Computed values

r²SCAN gives Y5PdIn4 (P4/mmm, No. 123) an E_f of -0.67 eV/atom.
r2SCAN+U shifted to the HSE06 gap predicts that magnetoplumbite-type SrFe12O19 has a zero-frequency electronic refractive index of 2.27, an optical permittivity ε_opt of 5.17, a refractive index n (λ = 589 nm) of 2.41, a long-wavelength birefringence of 0.084, a double refraction for 589 nm light of 0.095 and an Abbe number Vd of 11.